First-principles data

hexagonal Na3Bi in P63/mmc, (0001) surface, 19.3 Å film by DFT (PBE) → E_vac − E_CBM 2.78 eV
In2AlAs3 in I-4m2, No. 119, (100) slab, t_film = 8.5 Å by PBE0@PBE → E_vac − E_CBM 3.51 eV
α-bismuth trioxide, (010) slab, t_film = 4.0 Å by DFT (PBEsol) → E_vac − E_CBM 2.27 eV
B2NP in R3m, (11-20) surface, 7.2 Å film by DFT (PBE) → E_vac − E_CBM 4.65 eV
KAlTe2 in I4/mcm, No. 140, (101) slab, t_film = 8.0 Å by PBE+D3 → E_vac − E_CBM 2.73 eV
zinc tin trioxide in C2/m, No. 12, (001) slab, t_film = 5.9 Å by PBE+D3(BJ) → E_vac − E_CBM 5.34 eV
Ga2AlP3 in I-4m2, No. 119, (100) slab, t_film = 5.8 Å by HSE06@PBE → E_vac − E_CBM 4.88 eV
caesium hexafluoroantimonate in R-3, No. 148, (11-20) slab, t_film = 3.8 Å by DFT (PBE) → E_vac − E_CBM 3.54 eV
zinc-blende HgSe in F-43m, (110) surface, 10.9 Å film by DFT-LDA → E_vac − E_CBM 5.23 eV
SnSiO4 in C2221, No. 20, (110) slab, t_film = 5.1 Å by DFT (PBEsol) → E_vac − E_CBM 5.59 eV
calcium selenite in Pnma, No. 62, (110) slab, t_film = 5.2 Å by DFT (PBE) → E_vac − E_CBM 1.79 eV
orthorhombic barium dichloride, (001) slab, t_film = 18.7 Å by HSE06@PBE → E_vac − E_CBM 1.13 eV
KNaF2 in R-3m, No. 166, (11-20) slab, t_film = 3.5 Å by HSE06@PBE → E_vac − E_CBM 0.95 eV
Cs3BrI2 in Cmmm, No. 65, (100) slab, t_film = 9.4 Å by DFT (PBEsol) → E_vac − E_CBM 1.49 eV
AlBN2 in P3m1, No. 156, (11-20) slab, t_film = 8.6 Å by r2SCAN meta-GGA → E_vac − E_CBM 2.12 eV
TaNbWS6 in Cm, No. 8, nanosheet, 2L by PBE+D3(BJ) → E_vac − E_CBM 5.77 eV